When Li10Mn8Ni9Ge9 (space group I-4m2, no. 119) is calculated with r²SCAN, the D_calc is 6.36 g/cm^3, the ΔE vs. competing phases is 5 meV atom⁻¹, the cohesion energy is 3.64 eV/atom and the total DOS at the Fermi energy is 0.28 per eV per atom.

We ran PBEsol on chalcopyrite cadmium germanium arsenide and found that its V/N is 25.0 Å3/atom.

When TlNbO4 (space group C2/c) is calculated with r²SCAN, the E_f is -1.99 eV/atom.

When KGdGeS4 (space group P21) is calculated with r²SCAN, the largest site-resolved magnetic moment is 6.98 μ_B, the μ0M is 0.00 T and the energy by which FM order is favored over the best competing order is 0.0 meV per magnetic atom.